Crystal; System; Method; Remark; gas-phase electronic contribution to ΔG‡ at 25 °C [kJ/mol]; ΔΔG‡_solv (continuum model, 25 °C) [kJ/mol]; Zero-point vibrational energy (ZPVE) contribution to the Gibbs energy of activation at 25 °C [kJ/mol]; Thermal enthalpy term ΔH‡_therm of the Gibbs energy of activation at 25 °C [kJ/mol]; Entropy term (-TΔS) of the free energy barrier at 25 °C [kJ/mol]
the aqueous cleavage of the Si-O bond of Si(OH)3-OSn(OH)3 (a cluster model of a silicate of Sn) by OH⁻; 3 further explicit waters, etchant at 1 mol/L, associative path; ωB97M-V/SMD//B3LYP-D4; "this method missed its lab check; the metal has fewer neighbors than in many solids, so may react far more easily than its film; the metal may hold too few waters; forms with a further bridge, which can be much lower, were left out"; 116.2; -1.4; -17.2; -1.7; 2.8
the aqueous cleavage of the Si-F bond of Si(OSiH3)2(OH)-F (a cluster model of fluorinated SiO2) by water (helped by HF); 3 further explicit waters, etchant at 1 mol/L, associative path; ωB97M-V/SMD//B3LYP-D4; this method missed its lab check; 4.3; -4.2; 13.0; -5.6; 68.1
Si–N bond cleavage in Si(NH₂)₂(OH)-NHSiH₃ (silicon nitride cluster model) via acid hydrolysis with aqueous H₃O⁺; 1 M etchant, 3 more waters treated explicitly, associative channel; ωB97M-V/SMD//B3LYP-D4; "this method missed its lab check; probably overstates the barrier, as another protonated group would leave first; ωB97M-V's Si-N barriers are far below those from measured etch rates"; 85.1; -15.8; -14.3; -5.2; 10.6
reaction of H₃O⁺(aq) with the GaP model cluster Ga(OH)₂(H₂O)-PH₂ that hydrolyzes the Ga–P bond; no further explicit waters, etchant at 1 mol/L, hydrolysis; ωB97M-V/SMD//B3LYP-D4; "this method missed its lab check; the metal has fewer neighbors than in many solids, so may react far more easily than its film; the metal may hold too few waters; with so few waters the separated reactants lie too high, so the etchant seems too reactive; ωB97M-V's barriers on metals are below measured ones"; 80.7; 14.5; -13.3; -2.4; 5.0
the aqueous cleavage of the Al-N bond of Al(OH)2(H2O)-NHAl(OH)2(H2O) (a cluster model of AlN) by NH2OH (by its O); 3 further explicit waters, etchant at 1 mol/L, a path on which the metal first binds the new group; ωB97M-V/SMD//B3LYP-D4; "this method missed its lab check; the metal has fewer neighbors than in many solids, so may react far more easily than its film; the metal may hold too few waters; ωB97M-V's barriers on metals are below measured ones; forms with a further bridge, which can be much lower, were left out"; 45.2; 10.5; -3.4; -1.9; 5.3
the aqueous cleavage of the Ge-H bond of Ge(SiH3)2(OH)-H (a cluster model of SiGe) by water; 3 further explicit waters, in pure water, direct path with no adduct; ωB97M-V/SMD//B3LYP-D4; "this method missed its lab check; ωB97M-V's barriers for Ge and SiGe are far above those from measured etch rates"; 123.7; 8.6; -13.8; -2.4; 49.5
H₃PO₄-mediated aqueous Si–O bond hydrolysis in the Si(NHSiH₃)₂(OH)-OSiH₃ cluster model of SiO_xN_y; 1 M etchant, 3 more waters treated explicitly, associative channel; ωB97M-V/SMD//B3LYP-D4; this method missed its lab check; -33.5; 18.4; 15.5; -5.3; 70.1
aqueous Ge-H bond hydrolysis in Ge(GeH₃)₂(OH)-H (a Ge model cluster); direct mechanism in pure water, no adduct, 3 extra explicit H2O; ωB97M-V/SMD//B3LYP-D4; "this method missed its lab check; ωB97M-V's barriers for Ge and SiGe are far above those from measured etch rates"; 163.9; -38.8; -9.8; -0.9; 46.5
aqueous cleavage of the Si-N bond of Si(OPO(OH)2)(OH)2-NHSiH3 (a cluster model of nitride in phosphoric acid) by water (helped by H3PO4); 1 M etchant, 3 more waters treated explicitly, associative channel; ωB97M-V/SMD//B3LYP-D4; "this method missed its lab check; ωB97M-V's Si-N barriers are far below those from measured etch rates"; -61.2; -2.2; 15.8; -5.9; 70.4
Si–C acid hydrolysis by H₃O⁺(aq) in SiC or SiCO modeled as a SiF₃-CH₂SiH₃ cluster; 1 M etchant, 3 more waters treated explicitly, associative channel; ωB97M-V/SMD//B3LYP-D4; "this method missed its lab check; probably too high, as the hydronium must stay beside the bond"; 157.3; -43.2; 6.2; -6.8; 68.5
the aqueous oxidation of the Si-Sn bond of SiH2(OH)-SnH3 (a cluster model of SiGeSn) by peracetic acid; 3 further explicit waters, etchant at 1 mol/L, multistep oxidation; ωB97M-V/SMD//B3LYP-D4; this method missed its lab check; 57.2; -37.5; -1.6; -2.4; 57.0
the aqueous cleavage of the Ge-H bond of GeH(GeH3)2-H (a cluster model of germanium) by F⁻; 3 further explicit waters, etchant at 1 mol/L, direct path with no adduct; ωB97M-V/SMD//B3LYP-D4; "this method missed its lab check; ωB97M-V's barriers for Ge and SiGe are far above those from measured etch rates"; 68.5; 54.4; -2.6; -0.9; 56.3
rupture of the Si–Cl bond in SiCl₃-Cl by hydrolysis in aqueous medium with HF as promoter; 1 M etchant, 3 more waters treated explicitly, associative channel; ωB97M-V/SMD//B3LYP-D4; this method missed its lab check; 42.3; 20.7; -7.6; -1.4; 3.5
the aqueous cleavage of the Y-O bond of Y(OH)2(H2O)-OY(OH)2(H2O) (a cluster model of Y2O3) by water; 3 further explicit waters, in pure water, hydrolysis; ωB97M-V/SMD//B3LYP-D4; "this method missed its lab check; rough, as its top isn't a saddle; the metal has fewer neighbors than in many solids, so may react far more easily than its film; the metal may hold too few waters; ωB97M-V's barriers on metals are below measured ones; forms with a further bridge, which can be much lower, were left out"; 17.5; 21.1; 2.2; -0.7; -1.1
the aqueous cleavage of the Si-O bond of SiF3-OB(OH)2 (a cluster model of borosilicate glass) by HF; 3 further explicit waters, etchant at 1 mol/L, associative path; ωB97M-V/SMD//B3LYP-D4; this method missed its lab check; 7.9; -33.8; 3.8; -0.1; 51.9
aqueous cleavage of the Si-H bond of Si(OSiH3)3-H (a cluster model of silicon's native oxide) by acid hydrolysis with H3O⁺; 1 M etchant, 3 more waters treated explicitly, associative channel; ωB97M-V/SMD//B3LYP-D4; "this method missed its lab check; probably too high, as the hydronium must stay beside the bond"; 137.4; -64.3; 2.7; -7.4; 72.8
Si–C acid hydrolysis by H₃O⁺(aq) in SiC or SiCO modeled as a SiF₃-CH(SiH₃)₂ cluster; 1 M etchant, 3 more waters treated explicitly, associative channel; ωB97M-V/SMD//B3LYP-D4; "this method missed its lab check; probably too high, as the hydronium must stay beside the bond"; 151.5; -37.1; 7.5; -7.8; 72.8
cleavage of the Si(OH)F-Si backbond by HF₂⁻ in water on an edge of the H-capped Si10 cage model of Si(100); 1 M etchant, 3 more waters treated explicitly, associative channel; ωB97M-V/SMD//B3LYP-D4; this method missed its lab check; -130.0; 108.1; -3.2; 1.2; 51.7
Si–C scission (cluster: SiF₃-CH₃, model for: low-k SiCOH, etchant: aq. F⁻); 1 further explicit water, etchant at 1 mol/L, associative path; ωB97M-V/SMD//B3LYP-D4; "this method missed its lab check; with so few waters the separated reactants lie too high, so the etchant seems too reactive"; 150.2; -24.8; -5.5; -6.9; 17.6
aqueous cleavage of the Sn-O bond of Sn(CH3)(OH)2-OSn(OH)2CH3 (a cluster model of a tin-oxo resist) by HF with H3O⁺; explicit solvation by 3 extra waters, 1 molar etchant in preassociated form, bond from metal to entering group formed first; ωB97M-V/SMD//B3LYP-D4; "this method missed its lab check; the metal has fewer neighbors than in many solids, so may react far more easily than its film; the metal may hold too few waters; ωB97M-V's barriers on metals are below measured ones; forms with a further bridge, which can be much lower, were left out"; 36.3; 15.1; -6.2; -1.1; 1.3
the aqueous cleavage of the In-O bond of In(OH)2(H2O)-OIn(OH)2(H2O) (a cluster model of In2O3) by H3PO4; 3 further explicit waters, etchant at 1 mol/L, a path on which the metal first binds the new group; ωB97M-V/SMD//B3LYP-D4; "this method missed its lab check; the metal has fewer neighbors than in many solids, so may react far more easily than its film; the metal may hold too few waters; ωB97M-V's barriers on metals are below measured ones; forms with a further bridge, which can be much lower, were left out"; -10.6; 41.4; -0.2; -1.1; 2.4
Ge–Si bond cleavage in GeH(GeH₃)₂-SiH₃ (a cluster model of SiGe) by F⁻ in aqueous solution; with 3 extra water molecules treated explicitly, 1 mol L⁻¹ etchant, direct pathway involving no adduct; ωB97M-V/SMD//B3LYP-D4; "this method missed its lab check; ωB97M-V's barriers for Ge and SiGe are far above those from measured etch rates"; 60.1; 67.7; -9.0; 0.5; 55.1
reaction [In(OH)₃–NH₂]⁻(aq) + HF₂⁻(aq) (In–N cleavage, cluster model of InN in base); microsolvated by 3 extra waters, 1 mol/L etchant, metal binds the entering ligand first; ωB97M-V/SMD//B3LYP-D4; "this method missed its lab check; continuum solvation is poor at so high a charge; the metal has fewer neighbors than in many solids, so may react far more easily than its film; the metal may hold too few waters; ωB97M-V's barriers on metals are below measured ones"; 32.0; -0.5; -2.0; -1.0; 1.1
aqueous oxidation of the Si-H bond of Si(OSiH3)(SiH3)2-H (a cluster model of silicon's native oxide) by H2O2; multistep oxidation in 1 M etchant with 3 extra explicit solvent waters; ωB97M-V/SMD//B3LYP-D4; this method missed its lab check; 76.2; -0.1; -4.6; -3.1; 60.2
the aqueous cleavage of the Si-N bond of Si(NH2)3-N(CH3)SiH3 (a cluster model of SiCN) by water; 3 further explicit waters, in pure water, associative path; ωB97M-V/SMD//B3LYP-D4; "this method missed its lab check; probably overstates the barrier, as another protonated group would leave first; ωB97M-V's Si-N barriers are far below those from measured etch rates"; 41.6; 38.0; 0.3; -6.0; 16.5
Ge-H cleavage in Ge(GeH₃)₂(OH)-H by F⁻ (Ge cluster model, aqueous); with 3 extra water molecules treated explicitly, 1 mol L⁻¹ etchant, direct pathway involving no adduct; ωB97M-V/SMD//B3LYP-D4; "this method missed its lab check; rough, as its top isn't a saddle; ωB97M-V's barriers for Ge and SiGe are far above those from measured etch rates"; 21.7; 62.0; 0.3; -3.9; 65.4
Ge–H bond cleavage in Ge(OH)₃-H by HF in aqueous solution; 1 M etchant, 3 more waters treated explicitly, associative channel; ωB97M-V/SMD//B3LYP-D4; "this method missed its lab check; ωB97M-V's barriers for Ge and SiGe are far above those from measured etch rates"; 41.7; 25.3; 4.7; -0.5; 50.2
aqueous cleavage of the Si-N bond of Si(NHSiH3)3-NH2 (a cluster model of silicon nitride) by H2O2 (keeping its O-O bond); 1 M etchant, 3 more waters treated explicitly, associative channel; ωB97M-V/SMD//B3LYP-D4; "this method missed its lab check; ωB97M-V's Si-N barriers are far below those from measured etch rates"; -38.8; 25.1; 11.7; -2.1; 58.1
the aqueous cleavage of the Si-O bond of Si(OH)3-OB(OH)2 (a cluster model of borosilicate glass) by F⁻; 3 further explicit waters, etchant at 1 mol/L, associative path; ωB97M-V/SMD//B3LYP-D4; this method missed its lab check; -108.6; 72.2; 18.0; -6.8; 70.6
aqueous cleavage of the Si-O bond of Si(OPO(OH)2)(OSiH3)2-OSiH3 (a cluster model of SiO2) by HF2⁻; 1 M etchant, 3 more waters treated explicitly, associative channel; ωB97M-V/SMD//B3LYP-D4; this method missed its lab check; 22.9; -2.9; -0.4; -4.8; 12.3
the aqueous oxidation of the Si-Si bond of Si(SiH3)(OH)2-SiH3 (a cluster model of silicon) by H2O2 with HF; 3 further explicit waters, etchant at 1 mol/L, its parts already together, multistep oxidation; ωB97M-V/SMD//B3LYP-D4; this method missed its lab check; 19.5; 15.2; -0.4; -1.7; 56.8
the aqueous oxidation of the Si-Ge bond of SiH2(OH)-Ge(SiH3)3 (a cluster model of SiGe) by HO2⁻; 3 further explicit waters, etchant at 1 mol/L, multistep oxidation; ωB97M-V/SMD//B3LYP-D4; "this method missed its lab check; ωB97M-V's barriers for Ge and SiGe are far above those from measured etch rates"; 24.1; 6.6; -1.3; -1.7; 3.5